Crystal  Functional  Remark  r(Ti···O) of the scissile bond in the transition structure [Å]  TS O···H distance (bond formation) [Å]  Magnitude of the imaginary frequency at the transition state in the rigid-slab approximation [cm-1]  net atomic Bader charges summed over the adsorbate in the transition state [e]  ΔZPE‡ (forward) [eV]
the reaction Ti(CH3CH(CH3)O)4* + H* → Ti(CH3CH(CH3)O)3* + CH3CH(CH3)OH* on Si-terminated C49-TiSi2(021) (axes a < c < b)  rev-vdW-DF2  the saddle is only one stage's, and another may be higher; a lower path, on which other bonds change too, may exist; DFT didn't follow the whole path  2.19  1.32  1330  -0.40  -0.11